At the HSE06 level, A15 Ti$_3$Ir (space group Pm$\bar{3}$n, cubic) (+2% uniaxial deformation along [001], cell otherwise fixed) shows a mean density of states in a window of roughly ±0.2 eV centred on E$_F$ of 0.796 states/eV per atom, a strain-induced change in total energy of 2.643 meV/atom and a uniaxial stress σ (positive in tension) of 2.920 GPa.